First-principles data

| Formula | Space group | System | Functional | Result |
|---|---|---|---|---|
| ordered Sn0.5Ge0.5Sb2Te4 | - | 2D form, under an in-plane biaxial strain of +1% | SCAN | ionization energy 4.78 eV |
| CsSnBr3 | Pm-3m, cubic | lattice fixed to that of CsSnI3 | PBEsol | Poisson's ratio (Hill average) 0.202; longitudinal speed of sound in a polycrystal 2.144 km/s; transverse speed of sound in a polycrystal 1.311 km/s; elastic Debye temperature 119.6 K |
| ZnSiN2 | R3m | -2% biaxial strain in the (0001) plane | CHGNet 0.3.0 (machine-learned potential) | energy relative to the unstrained cell 8.703 meV/atom; mean in-plane stress, positive in tension -7.468 GPa |
| Ti3Sb | Pm-3n | -2.4% uniaxial strain along [001] | AM05 | density of states within about 0.2 eV of the Fermi level 1.660 states/eV per atom |